Relaxed structures from a DFT study of an O vacancy near the interface of HfO2 on Si(001)

They can include metastable forms and reference structures, such as a clean host or a free molecule. Learned potentials proposed many of the starting structures, and made any amorphous part.

A reaction's end (H6Hf39O89Si104), relaxed in HSE06:
238
Lattice="10.8885 0 0 0 10.8885 0 -0.3885 -0.5417 31.6355" pbc="T T T"
O 6.478 9.549 0
O 1.39 9.418 0.171
O 1.133 4.207 0.302
Si 2.409 3.153 0.384
Si 7.669 8.41 0.428
Si 0.211 10.543 0.404
Si 5.379 10.704 0.48
Si 10.833 5.256 0.658
Si 2.41 8.264 0.723
Si 7.455 3.241 0.758
Si 5.85 5.058 0.762
Si 1.291 1.402 1.656
Si 9.361 9.536 1.699
Si 6.551 1.379 1.848
Si 3.962 4.131 1.864
Si 3.939 9.528 1.932
Si 9.298 4.083 1.956
Si 1.128 6.798 1.974
Si 6.731 6.843 1.96
Si 8.033 0.027 3.113
Si 10.75 2.65 3.132
Si 2.554 0.072 3.179
Si 2.595 5.471 3.239
Si 10.634 8.203 3.216
Si 5.21 2.708 3.255
Si 8.065 5.511 3.344
Si 5.299 8.161 3.269
Si 9.374 1.35 4.534
Si 1.207 4.057 4.52
Si 1.167 9.57 4.523
Si 6.686 9.564 4.539
Si 3.886 1.365 4.623
Si 6.621 4.093 4.574
Si 3.91 6.825 4.619
Si 9.402 6.852 4.678
Si 5.301 0.003 5.915
Si 10.704 0.002 5.923
Si 2.532 2.735 5.949
Si 8.009 2.721 5.898
Si 10.778 5.434 5.929
Si 2.524 8.2 5.912
Si 5.266 5.443 5.953
Si 7.996 8.209 5.956
Si 1.17 1.367 7.283
Si 6.65 1.365 7.287
Si 3.905 4.085 7.317
Si 9.374 4.084 7.255
Si 1.214 6.808 7.307
Si 6.635 6.826 7.283
Si 3.918 9.534 7.261
Si 9.36 9.542 7.32
Si 2.554 0.004 8.607
Si 10.712 2.731 8.637
Si 8.017 5.456 8.601
Si 5.255 8.165 8.633
Si 7.991 0.005 8.674
Si 5.28 2.714 8.654
Si 2.561 5.45 8.686
Si 10.715 8.158 8.657
Si 3.889 1.345 9.996
Si 9.365 1.38 10.007
Si 1.178 4.071 10.024
Si 6.663 4.11 9.965
Si 3.938 6.806 10.031
Si 9.355 6.78 10.011
Si 1.217 9.529 9.978
Si 6.6 9.517 10.01
Si -0.131 0.015 11.325
Si 8.017 2.775 11.334
Si 7.941 8.109 11.345
Si 5.223 -0.016 11.369
Si 2.539 2.696 11.377
Si 5.306 5.421 11.364
Si 10.718 5.431 11.393
Si 2.561 8.175 11.355
Si 6.579 1.448 12.609
Si 9.351 9.513 12.567
Si 3.934 4.051 12.704
Si 1.239 6.789 12.711
Si 1.192 1.343 12.779
Si 9.363 4.079 12.783
Si 6.623 6.749 12.792
Si 3.878 9.505 12.779
Si 7.982 0.059 13.787
Si 10.681 8.162 13.938
Si 5.263 2.711 14.111
Si 2.642 5.426 14.075
Si 5.212 8.097 14.125
Si 2.534 -0.015 14.178
Si -0.129 2.74 14.153
Si 7.991 5.387 14.188
Si 6.675 9.608 15.131
Si 9.237 1.328 15.28
Si 9.463 6.781 15.393
Si 1.109 9.428 15.409
Si 3.958 1.318 15.544
Si 1.31 4.105 15.497
Si 6.587 4.036 15.581
Si 3.917 6.728 15.617
Si 8.101 8.355 16.411
Si 10.313 10.603 16.542
Si 1.974 7.621 16.629
Si 5.545 -0.002 16.728
Si 0.327 5.872 16.697
Si 7.674 2.302 16.751
Si 2.907 2.973 16.875
Si 5.139 5.209 17.087
O 9.163 9.495 17.184
O 6.629 1.122 17.295
O 6.965 7.672 17.308
O 4.028 4.023 17.556
H 8.369 2.841 17.946
O 4.996 9.916 17.949
O 10.576 0.418 18.008
H 2.166 8.054 18.03
O -0.034 5.412 18.203
O 2.345 2.329 18.271
O 5.736 5.758 18.512
Hf 5.98 7.995 19.025
Hf 9.216 10.222 19.296
Hf 0.989 1.386 19.44
O 7.723 8.957 19.402
O 1.672 10.296 19.522
O 3.91 7.9 19.555
Hf 3.678 9.999 19.689
O 10.56 2.821 19.776
O 8.573 6.126 19.847
O 8.069 0.878 19.897
O 4.308 1.067 19.944
Hf 10.109 4.837 19.946
O 5.957 3.003 20.053
Hf 3.918 3.173 20.181
O 10.109 8.74 20.289
Hf 6.83 4.951 20.448
O 2.47 4.563 20.467
O 8.498 3.758 20.647
O 5.493 9.735 20.608
O 6.522 7.117 20.739
O 10.481 0.368 20.765
Hf 6.226 0.918 20.775
O 4.804 5.065 21.029
O 2.068 1.969 21.053
Hf 3.314 6.62 21.106
Hf 8.389 7.836 21.172
Hf 9.207 1.996 21.375
O 0.334 5.247 21.532
Hf 0.844 9.565 21.458
O 1.498 7.63 21.551
O 2.933 10.055 21.613
O 7.641 9.833 21.885
O 7.317 1.918 22.204
O 3.995 2.909 22.217
Hf 1.667 3.796 22.279
O 4.419 7.651 22.305
O 9.129 6.322 22.418
O 6.886 4.917 22.498
O 5.233 0.471 22.629
O -0.221 2.801 22.56
Hf 3.191 0.845 22.719
Hf 5.713 9.08 22.73
O 10.175 8.704 22.833
O 2.999 5.478 22.89
Hf 0.145 6.736 22.982
Hf 4.977 4.562 23.175
O 1.067 -0.261 23.25
O 7.415 7.922 23.257
O 9.231 0.741 23.419
O 2.049 2.231 23.683
Hf 8.621 9.727 23.722
Hf 7.84 5.974 24.034
Hf 0.212 1.463 24.086
Hf 6.769 1.461 24.113
O 0.857 5.024 24.062
O 1.611 7.73 24.319
O 5.83 3.189 24.384
O 6.678 10.327 24.383
O 3.314 -0.295 24.467
O 5.759 5.931 24.549
O 4.993 8.535 24.748
O 9.925 6.597 24.839
Hf 2.581 6.023 24.932
O 3.618 4.284 24.95
Hf 1.663 9.569 25.25
O 8.521 4.367 25.278
O 5.146 1.245 25.566
O 0.271 2.83 25.566
O 8.843 9.562 25.713
O 0.748 0.386 25.777
O 7.948 1.476 25.8
Hf 10.51 4.759 25.785
O 7.666 7 25.859
Hf 4.801 10.207 25.881
Hf 5.695 7.214 26.121
Hf 4.356 2.973 26.152
O 1.415 5.643 26.545
O 3.671 6.778 26.489
Hf 9.432 7.729 26.571
O 0.347 8.692 26.699
O 3.078 9.448 26.76
Hf 7.809 3.227 26.949
O 5.838 3.934 27.033
O 6.233 9.136 27.053
O 2.659 2.676 27.346
Hf 8.031 -0.193 27.351
Hf 0.519 1.771 27.375
O 9.813 3.323 27.416
O 9.93 5.938 27.532
O 9.853 0.447 27.855
O 4.541 0.279 27.961
O 7.158 1.627 28.107
Hf 2.376 6.58 28.129
O 6.126 6.645 28.127
O 8.934 8.845 28.217
O 1.444 0.12 28.465
O 3.721 5.184 28.68
Hf -0.051 9.658 28.696
O 7.819 4.278 28.758
Hf 3.156 9.859 28.77
Hf 10.193 4.58 29.049
Hf 5.851 4.813 28.988
O 1.664 8.382 28.961
O 0.65 2.888 29.108
Hf 2.629 3.521 29.239
O 1.271 5.28 29.206
O 4.39 8.383 29.242
Hf 6.378 8.397 29.2
O 6.975 10.339 29.213
Hf 5.676 1.081 29.337
H 2.818 1.433 29.39
O 4.781 2.901 29.354
H 2.684 1.637 30.155
O 7.529 7.383 30.541
O 10.263 10.252 30.51
O 4.441 -0.069 30.69
H 7.356 2.355 30.938
O 5.427 5.099 30.884
O 9.769 5.148 30.891
H 2.682 7.037 31.213

A reaction's end (H6Hf39O89Si104), relaxed in HSE06:
238
Lattice="10.8885 0 0 0 10.8885 0 -0.3885 -0.5417 31.6355" pbc="T T T"
O 1.472 9.493 0.14
O 6.692 9.834 0.118
O 1.406 4.276 0.171
Si 7.738 8.561 0.412
Si 0.234 10.533 0.401
Si 0.131 5.263 0.612
Si 5.713 0.167 0.665
Si 2.459 3.106 0.666
Si 2.576 8.412 0.697
Si 6.011 5.005 0.759
Si 7.69 3.27 0.858
Si 1.27 1.373 1.749
Si 9.464 9.54 1.769
Si 4.138 4.139 1.934
Si 1.306 6.864 1.911
Si 6.807 6.905 1.886
Si 4.109 9.719 1.88
Si 9.496 4.168 2.018
Si 6.848 1.514 2.14
Si 2.668 0.114 3.218
Si 10.842 2.703 3.24
Si 2.716 5.516 3.24
Si 5.394 8.246 3.224
Si 10.782 8.205 3.226
Si 8.237 0.042 3.271
Si 8.181 5.613 3.322
Si 5.355 2.769 3.4
Si 1.336 4.112 4.566
Si 6.76 4.202 4.628
Si 4.034 6.894 4.61
Si 1.283 9.6 4.551
Si 6.787 9.584 4.579
Si 3.98 1.409 4.686
Si 9.523 1.388 4.667
Si 9.507 6.905 4.703
Si 2.63 8.228 5.935
Si -0.036 0.028 6.002
Si 5.393 0.025 5.954
Si 2.64 2.787 6.007
Si 8.105 2.774 5.953
Si -0.023 5.471 5.957
Si 5.378 5.528 5.987
Si 8.1 8.248 5.998
Si 1.289 1.41 7.348
Si 6.732 1.406 7.32
Si 4.013 4.147 7.347
Si 9.473 4.125 7.304
Si 1.302 6.846 7.332
Si 6.738 6.88 7.338
Si 4.01 9.561 7.3
Si 9.456 9.584 7.362
Si 8.101 5.486 8.645
Si 2.653 0.031 8.658
Si 8.073 0.043 8.707
Si -0.089 2.761 8.683
Si 5.361 2.753 8.687
Si 2.642 5.486 8.715
Si -0.092 8.186 8.691
Si 5.341 8.203 8.682
Si 3.972 1.383 10.037
Si 9.44 1.415 10.043
Si 6.738 4.139 10.003
Si 9.431 6.814 10.05
Si 1.29 9.559 10.013
Si 1.259 4.107 10.063
Si 4.012 6.838 10.067
Si 6.678 9.559 10.052
Si -0.07 0.038 11.358
Si 5.294 0.02 11.41
Si 2.607 2.721 11.415
Si 8.08 2.797 11.371
Si 5.366 5.44 11.399
Si -0.108 5.456 11.428
Si 8.003 8.133 11.379
Si 2.622 8.197 11.388
Si 9.403 9.541 12.599
Si 6.64 1.48 12.655
Si 3.995 4.072 12.748
Si 1.296 6.811 12.744
Si 1.247 1.369 12.809
Si 9.413 4.106 12.813
Si 6.676 6.768 12.825
Si 3.934 9.534 12.8
Si 8.02 0.07 13.826
Si -0.164 8.181 13.96
Si 2.679 5.435 14.11
Si 5.248 8.111 14.143
Si 2.588 0.005 14.201
Si 5.322 2.735 14.163
Si -0.095 2.758 14.175
Si 8.026 5.395 14.228
Si 6.697 9.616 15.162
Si 9.26 1.36 15.305
Si 9.496 6.8 15.409
Si 1.152 9.45 15.421
Si 1.334 4.107 15.525
Si 4.005 1.331 15.572
Si 3.946 6.754 15.634
Si 6.622 4.063 15.659
Si 8.121 8.358 16.432
Si 10.356 -0.253 16.534
Si 1.996 7.638 16.641
Si 0.348 5.882 16.713
Si 5.564 -0.013 16.775
Si 7.696 2.302 16.808
Si 2.927 2.967 16.895
Si 5.127 5.245 17.13
O 9.203 9.51 17.174
O 6.669 1.096 17.324
O 7.006 7.696 17.367
O 3.992 4.08 17.529
O 10.612 0.446 18.005
H 8.416 2.812 17.997
H 2.181 8.079 18.04
O 4.997 9.894 17.999
O -0.054 5.419 18.212
O 2.397 2.246 18.265
O 5.654 5.861 18.565
Hf 5.945 7.958 19.062
Hf 9.264 10.198 19.244
O 7.694 8.997 19.445
Hf 1.023 1.387 19.468
O 1.655 10.27 19.5
O 3.818 7.815 19.594
O 5.944 3.283 19.719
Hf 3.619 9.939 19.709
O 10.587 2.825 19.812
O 8.498 6.15 19.825
O 8.092 0.822 19.886
Hf 10.037 4.824 19.922
O 4.499 0.94 20.092
O 10.134 8.692 20.192
Hf 4.08 3.098 20.297
O 2.51 4.431 20.478
Hf 6.773 4.947 20.508
O 5.396 9.469 20.613
O 8.459 3.75 20.663
O 10.487 0.341 20.752
Hf 6.351 0.424 20.874
O 6.482 7.176 20.907
O 2.184 1.92 21.057
Hf 3.188 6.444 21.069
Hf 8.45 7.806 21.149
O 4.783 5.006 21.181
Hf 9.135 1.967 21.349
O 0.317 5.225 21.462
Hf 0.806 9.51 21.456
O 1.435 7.567 21.581
O 2.855 10.083 21.633
O 7.546 9.81 21.887
O 7.176 1.832 22.11
Hf 1.542 3.698 22.222
O 4.351 2.672 22.306
O 9.05 6.225 22.39
O 4.181 7.465 22.352
O 10.593 2.745 22.535
O 6.848 4.795 22.577
Hf 5.619 8.697 22.63
O 5.331 0.034 22.732
O 9.994 8.583 22.672
Hf 3.35 0.822 22.776
O 2.95 5.208 22.929
Hf 0.076 6.658 22.996
O 9.134 0.72 23.289
O 7.425 7.942 23.345
O 0.749 10.367 23.33
Hf 4.973 4.415 23.359
O 1.974 2.099 23.572
Hf 8.611 9.698 23.683
Hf 0.142 1.356 24.04
O 0.736 4.925 24
Hf 7.741 5.967 24.023
Hf 6.696 1.503 24.059
O 3.062 10.4 24.336
O 1.5 7.557 24.36
O 5.622 6.004 24.484
O 5.033 8.569 24.635
O 6.191 3.286 24.716
O 9.824 6.615 24.827
O 6.767 -0.341 24.894
O 4.692 1.356 24.897
Hf 2.543 5.77 24.932
O 3.656 4.055 25.104
O 8.478 4.437 25.18
Hf 1.472 9.434 25.215
O 0.155 2.77 25.471
O 8.117 1.634 25.63
O 8.937 9.48 25.616
Hf 4.645 10.317 25.614
Hf 10.412 4.686 25.741
O 0.614 0.319 25.765
O 7.502 6.906 25.945
Hf 5.543 7.267 26.139
Hf 4.345 2.69 26.501
O 1.288 5.518 26.465
O 3.566 6.671 26.456
Hf 9.298 7.631 26.586
O 2.995 9.287 26.555
Hf 7.512 3.35 26.671
Hf 7.716 -0.065 26.857
O 0.211 8.603 26.921
O 5.625 4.251 26.977
O 6.09 9.192 26.953
O 4.113 0.528 27.336
O 6.32 1.713 27.298
Hf 0.278 1.767 27.292
O 2.333 2.726 27.327
O 9.612 3.296 27.298
O 9.8 5.878 27.502
O 9.543 0.463 27.736
Hf 2.176 6.503 28.055
O 8.608 8.782 28.164
O 5.833 6.886 28.269
O 1.144 0.108 28.38
Hf 2.886 9.938 28.466
O 7.645 4.272 28.628
Hf 10.43 9.8 28.611
O 3.505 5.221 28.812
O 6.986 -0.165 28.858
O 4.456 2.848 28.907
Hf 5.682 4.933 28.889
Hf 9.927 4.476 28.99
O 1.934 8.255 28.976
Hf 5.203 0.886 29.108
O 0.39 2.796 29.112
Hf 2.365 3.501 29.141
O 1.036 5.178 29.07
Hf 6.541 8.713 29.061
O 4.697 9.555 29.287
H 3.261 0.646 29.555
O 7.533 7.6 30.501
O 10.166 10.21 30.537
O 5.436 4.836 30.838
H 2.648 2.189 30.924
O 9.794 5.036 30.904
O 5.072 0.689 31.118
H 7.632 2.323 31.092
H 2.852 7.172 31.2
